Simulation summary

When Hf2MoPd (space group P4/mmm) is calculated with r²SCAN+SOC, the calculated energy gap is 0.00 eV. When wurtsalt ZnZrN2 (space group P3m1, No. 156) (under an applied pressure of 2.5 GPa) is calculated with r²SCAN, the calculated energy gap is 2.48 eV. We ran HSE06+D3(BJ) on Ti3Se5Te (space group P3m1, No. 156) (with the lattice vectors of Zr3Se5Te) and found that its calculated energy gap is 0.00 eV. We ran DFT-LDA on Pd8Ga (space group I4/mmm, No. 139) and found that its calculated energy gap is 0.00 eV. When In4N2PAs (space group I-4) (+1.5% biaxial strain in the (001) plane) is calculated with HSE, the calculated energy gap is 0.27 eV. We ran HSE on IrPdCuGa (space group F-43m, No. 216) (biaxially strained by -1% in the (001) plane) and found that its calculated energy gap is 0.00 eV. When Cd2HgS2Te (space group Imm2, No. 44) is calculated with HSE, the calculated energy gap is 0.83 eV. When AgPt3 (space group Pmmm, No. 47) is calculated with r²SCAN, the calculated energy gap is 0.00 eV. We ran r²SCAN on Mg4SiGeO8 (space group F-43m, No. 216) and found that its calculated energy gap is 4.82 eV. Measurements on unstrained Ta2Co (C16, I4/mcm) find a band gap of 0 eV (a metal, no gap). We ran r²SCAN on Ta2Co (space group I4/mcm, No. 140) (+2% biaxial strain in (110), no Poisson relaxation) and found that its calculated energy gap is 0.00 eV. When Bi2SSeCl2 (space group Cm) is calculated with DD-PBE0, the calculated energy gap is 2.13 eV. We ran DD-RSH-CAM on InAl3SbAs3 (space group P3m1, No. 156) (biaxially strained by +3% in the (10-10) plane) and found that its calculated energy gap is 0.78 eV.